| compound | symmetry | case | functional | result |
|---|---|---|---|---|
| Ag4O3 | I41/amd | - | GGA-PBEsol | near-Fermi-level density of states (DOS, window half-width ≈ 0.4 eV) 0.420 states/eV per atom |
| In2Al2N3Sb | Pm | - | HSE | near-Fermi-level density of states (DOS, window half-width ≈ 0.4 eV) 0.092 states/eV per atom |
| NbAl5 | R-3c | - | GGA-PBEsol | near-Fermi-level density of states (DOS, window half-width ≈ 0.4 eV) 0.321 states/eV per atom; Hill shear modulus 87.04 GPa; Hill-averaged Young's modulus 207.3 GPa; C11 201.9 GPa; C12 51.84 GPa; C13 59.35 GPa |
| CoNiCuIn | Pmmm | - | HSE | near-Fermi-level density of states (DOS, window half-width ≈ 0.4 eV) 0.325 states/eV per atom; spin polarisation in the vicinity of the Fermi level -0.73 %; highest Γ-point phonon frequency of the simulation cell 239.8 cm^-1; highest spin magnetic moment among all atomic sites 2.005 Bohr magnetons |
| In3N2P | P3m1 | uniaxially strained by +1% along [11-20] | r²SCAN+D4 | near-Fermi-level density of states (DOS, window half-width ≈ 0.4 eV) 0.063 states/eV per atom; ΔE vs. the undeformed cell 0.630 meV atom⁻¹; uniaxial stress (tension positive) 1.109 GPa |
| W3VSe4Te4 | Pmm2 | - | TM | near-Fermi-level density of states (DOS, window half-width ≈ 0.4 eV) 0.312 states/eV per atom |
| WTa3 | Immm | - | rev-vdW-DF2 | near-Fermi-level density of states (DOS, window half-width ≈ 0.4 eV) 1.077 states/eV per atom |
| Sc2MnAgC | P4/mmm | uniaxially strained by +1.5% along [001] | GGA-PBEsol | near-Fermi-level density of states (DOS, window half-width ≈ 0.4 eV) 0.704 states/eV per atom; highest Γ-point phonon frequency of the simulation cell 706.8 cm^-1; highest spin magnetic moment among all atomic sites 2.227 Bohr magnetons; ΔE vs. the undeformed cell 2.280 meV atom⁻¹; uniaxial stress (tension positive) 3.414 GPa |
| ruthenium ditelluride | Pa-3 | P = 3 GPa | LDA | near-Fermi-level density of states (DOS, window half-width ≈ 0.4 eV) 0.581 states/eV per atom; Hill shear modulus 86.21 GPa; Hill-averaged Young's modulus 217.9 GPa; C11 308.1 GPa; C12 76.64 GPa; C44 70.69 GPa |
| Nb10SnPb | C2/m | uniaxially strained by -1.5% along [100] | BEEF-vdW | near-Fermi-level density of states (DOS, window half-width ≈ 0.4 eV) 0.873 states/eV per atom; ΔE vs. the undeformed cell 1.895 meV atom⁻¹; uniaxial stress (tension positive) -2.038 GPa |
| Ti2NbTa3N6 | R3 | - | r²SCAN | near-Fermi-level density of states (DOS, window half-width ≈ 0.4 eV) 0.387 states/eV per atom |
| MgRuO4 | Pnc2 | - | r²SCAN-L | near-Fermi-level density of states (DOS, window half-width ≈ 0.4 eV) 0.657 states/eV per atom |
| Zr2O | Pnnm | - | r²SCAN | near-Fermi-level density of states (DOS, window half-width ≈ 0.4 eV) 0.450 states/eV per atom |
| Pd4AgAu3 | R-3m | - | r²SCAN | near-Fermi-level density of states (DOS, window half-width ≈ 0.4 eV) 0.666 states/eV per atom; highest Γ-point phonon frequency of the simulation cell 193.3 cm^-1; energy of mixing ΔE_mix (reference states: PdAg and PdAu, both in space group R-3m) -14.17 meV atom⁻¹ |
| CaSr2InO | P4/mmm | - | HSE | near-Fermi-level density of states (DOS, window half-width ≈ 0.4 eV) 0.363 states/eV per atom; highest Γ-point phonon frequency of the simulation cell 394.9 cm^-1 |
| HfSnSe2Te2 | C2/m | - | HSE06+D3(BJ) | near-Fermi-level density of states (DOS, window half-width ≈ 0.4 eV) 0.118 states/eV per atom |
| Ta3V2 | Fmmm | - | HSE | near-Fermi-level density of states (DOS, window half-width ≈ 0.4 eV) 1.201 states/eV per atom |
| indium antimonide-IV | Cmcm | uniaxially strained by +1.2% along [100] | r²SCAN | near-Fermi-level density of states (DOS, window half-width ≈ 0.4 eV) 0.384 states/eV per atom; ΔE vs. the undeformed cell 1.269 meV atom⁻¹; uniaxial stress (tension positive) 1.098 GPa |
| AlInGaBSb3As | Pm | - | HSE | near-Fermi-level density of states (DOS, window half-width ≈ 0.4 eV) 0.047 states/eV per atom; energy of mixing ΔE_mix (reference states: AlInGaBAs4 and AlInGaBSb4, both in space group Pm) 56.13 meV atom⁻¹ |
| SiGeC2 | Ama2 | - | GGA-PBEsol | near-Fermi-level density of states (DOS, window half-width ≈ 0.4 eV) 0.276 states/eV per atom; highest Γ-point phonon frequency of the simulation cell 1229 cm^-1 |
| La2Co8AlGa | Immm | - | GGA-PBEsol | near-Fermi-level density of states (DOS, window half-width ≈ 0.4 eV) 1.291 states/eV per atom; spin polarisation in the vicinity of the Fermi level -57.22 %; Hill shear modulus 55.45 GPa; Hill-averaged Young's modulus 146.2 GPa; highest Γ-point phonon frequency of the simulation cell 340.2 cm^-1; highest spin magnetic moment among all atomic sites 1.128 Bohr magnetons |
| AgPS | Pnma | (001) in-plane biaxial strain of +1.2% | SG4 | near-Fermi-level density of states (DOS, window half-width ≈ 0.4 eV) 0.077 states/eV per atom; ΔE vs. the undeformed cell 1.409 meV atom⁻¹; half-trace of the in-plane stress tensor (compression negative) 0.960 GPa |
| Mg3Cd2 | C2/m | - | r²SCAN | near-Fermi-level density of states (DOS, window half-width ≈ 0.4 eV) 0.303 states/eV per atom; highest Γ-point phonon frequency of the simulation cell 283.7 cm^-1 |
| RuAl2 | I4/mmm | - | r²SCAN+SOC | near-Fermi-level density of states (DOS, window half-width ≈ 0.4 eV) 0.172 states/eV per atom |